DFT results

monoclinic PbMg$_3$SrN$_4$ (Cm) by DFT-PBEsol (remark: doubtful) → hole mass (harmonic mean over directions) 1.092 m_e
orthorhombic C$_4$H$_6$N$_2$S$_2$Sn (Pmmn), at 3 GPa by r2SCAN+D3(BJ) (remark: doubtful) → hole mass (harmonic mean over directions) 2.416 m_e
COTe (R3m) by r2SCAN+D3(BJ) → hole mass (harmonic mean over directions) 1.519 m_e
In2PbCl2Br2 (C2/m), +2.4% biaxial strain in the (001) plane, other dimensions held by rVV10 → hole mass (harmonic mean over directions) 0.860 m_e, energy relative to the unstrained cell 5.756 meV/atom, mean in-plane stress, positive in tension 1.087 GPa
ordered MgSe0.25S0.25Te0.5 (Ama2, orthorhombic) by DFT-PBEsol → hole mass (harmonic mean over directions) 0.474 m_e, energy relative to the I-4 order 19.70 meV/atom
CdI2-type NiO$_2$ by DFT (LDA) (remark: doubtful: it relaxed to a cell whose proportions differ from the given one's by over 8%) → hole mass (harmonic mean over directions) 3.372 m_e
monoclinic ScKSiSe$_2$S$_2$ (P2$_1$), at the lattice parameters of KYSiSe$_2$S$_2$ by DFT-r2SCAN → hole mass (harmonic mean over directions) 1.541 m_e
tetragonal InHg$_2$LiSe$_2$S$_2$ (P$\bar{4}$), biaxial ε$_∥$ = +1%, (001) plane by mBEEF → hole mass (harmonic mean over directions) 0.457 m_e
trigonal ZnCdMg$_2$S$_4$ (P3m1), biaxial ε$_∥$ = +1.2%, (0001) plane by DFT (LDA) → hole mass (harmonic mean over directions) 0.595 m_e
Zn$_2$SiO$_4$ phase II by TPSS (remark: doubtful) → hole mass (harmonic mean over directions) 2.753 m_e
orthorhombic Li$_{12}$As$_2$BiP (Imm2), -3.6% uniaxial deformation along [010] by AK13 (remark: doubtful) → hole mass (harmonic mean over directions) 0.531 m_e
Ga4TeSe3 (Cm), +2.4% uniaxial strain along [010] by TASK → hole mass (harmonic mean over directions) 0.379 m_e
tetragonal Cd$_2$GeSiN$_4$ (I$\bar{4}$2m), biaxial ε$_∥$ = -1.5%, (001) plane by DFT-r2SCAN → hole mass (harmonic mean over directions) 1.359 m_e, energy relative to the unstrained cell 5.228 meV/atom, mean in-plane stress, positive in tension -4.388 GPa
Ba3Mg4Zn2Sb6 (P31m), -2.4% uniaxial strain along [11-20] by DFT-PBEsol → hole mass (harmonic mean over directions) 0.182 m_e, energy relative to the unstrained cell 3.421 meV/atom, uniaxial stress, positive in tension -1.470 GPa
trigonal TeAsI (P3m1) by vdW-DF → hole mass (harmonic mean over directions) 0.674 m_e
Ag2GeTe3 (Cmc21) by DFT-r2SCAN (remark: doubtful: the gap is so narrow that the bands may be inverted) → hole mass (harmonic mean over directions) 0.251 m_e